Calculated properties

r²SCAN predicts that Lu2MoO6 (space group C2/c) has a D_calc of 8.21 g/cm^3, an E_compound − E_competing phases of -31 meV atom⁻¹ and a cohesive energy (E_coh) of 6.65 eV/atom.
r²SCAN predicts that the (011) Al6O11Sr2 surface (space group Pnnm) (remark: may be polar) has a surface energy σ of 1.8 J m⁻².
r²SCAN predicts that Ba5Bi2O2 (space group C2/m) has a cell volume per atom of 32 Å^3/atom.
r²SCAN predicts that Cu2FeSe4Si (space group Pmn2_1) has a shear modulus of 28 GPa and an E-modulus of 73 GPa.
r²SCAN gives AsMn3 (space group Cmcm) a largest local moment of 4.00 Bohr magnetons, a μ0M of 0.00 T and an abs(P(EF)) of 0.00 %.
HSE gives bismuth sulfate (space group C2/c) a calculated smallest direct gap of 6.05 eV, a D_calc of 4.58 g/cm^3 and an E_compound − E_competing phases of -43 meV atom⁻¹. In experiments on Bi2(SO4)3 (phase not stated), the density is 5.08 g/cm³.
the Boltzmann equation for a metal (on r2SCAN's electron-phonon coupling, with PBEsol's spin-orbit correction) predicts that BaPdSn3 (space group I4mm) (spin-orbit: if heavy) has an intrinsic (phonon-limited) resistivity ρe-ph at room temperature (r²SCAN plus SOC correction, if any) of 21.28 micro-ohm cm, a phonon-limited resistivity along the most conductive direction at room temperature of 18.74 micro-ohm cm, an electrical resistivity anisotropy ratio (max/min) of 1.56, an electron MFP at room temperature (r²SCAN, incl. SOC correction if any) of 10.1 nm, an electron Drude lifetime τD at room temperature from r2SCAN, with spin–orbit correction if any of 11.7 fs and a 300 K resistivity of 8-nm-wide square nanowires from r2SCAN, corrected for spin-orbit interaction where applicable of 40.0 micro-ohm cm.
r²SCAN gives the (100) Ca2HfO4 surface (space group C2/m) a surface energy σ of 0.8 J m⁻².
AMSET without the carriers' screening of phonons (r2SCAN's bands fitted to HSE06's, with spin-orbit coupling) gives zinc-blende GaAs (space group F-43m) a hole mobility at 600 K (AMSET) of 129 cm² V⁻¹ s⁻¹, a peak thermoelectric power factor (PF) for holes calculated with AMSET at 600 K of 39.8 μW/(cm K²), a S (AMSET, p = 10¹⁹ cm⁻³, T = 600 K) of 352 μV K⁻¹, a figure of merit zT at 600 K and optimal hole doping, using an assumed value of κl of 1.01, a hole mobility μh at 600 K along the second-highest-mobility axis (AMSET) of 129 cm² V⁻¹ s⁻¹ and an intrinsic hole–polar-phonon scattering rate at 600 K of 27.1 per ps.
HSE predicts that Ca3O12SrTi4 (space group Pm) has a total magnetic moment per atom of 0.0 Bohr magnetons per atom.
HSE gives AlCuGeTe4 (space group I-4) a calculated smallest direct gap of 1.46 eV, a D_calc of 5.37 g/cm^3 and an E_compound − E_competing phases of 6 meV atom⁻¹.
first-order quasi-harmonic phonons in HSE06 (with r2SCAN's k-mesh correction) predicts that LaMg2P2 (space group P-3m1) has a quasi-harmonic atomic volume at room temperature (HSE06) of 22.43 Å^3/atom and a proportion of the positive thermal expansion contribution cancelled by negative-Grüneisen phonons at room temperature in HSE06 of 0.00 %.
r²SCAN gives chalcopyrite copper gallium telluride a phonon thermal conductivity κph in the direction where it is highest, from the Boltzmann equation with r2SCAN at room temperature of 11.77 W/(m·K).
harmonic phonons in HSE06 (with PBEsol+U's Born charges) gives CuMg3O4 (space group I4/mcm) (element: O) a HSE06 frequency of the softest zone-centre optic mode (negative when imaginary) of 173 cm^-1, a highest Γ-point phonon frequency without LO-TO splitting (HSE06) of 598 cm^-1, a HSE06 frequency of the lowest cell-doubling zone-boundary mode (imaginary modes shown as negative) of 143 cm^-1, a HSE06 most negative phonon frequency (0 if no imaginary modes) of 0 cm^-1, a highest phonon wavenumber from the HSE06 hybrid functional of 644 cm^-1 and an average phonon frequency (HSE06) of 370 cm^-1.
r2SCAN+rVV10 gives Pm3Te2Tl (space group C2/c) a B0 of 60 GPa.
r2SCAN+rVV10 predicts that AsBa4Br2S (space group P2/m) has a formation energy per atom of -2.1 eV/atom.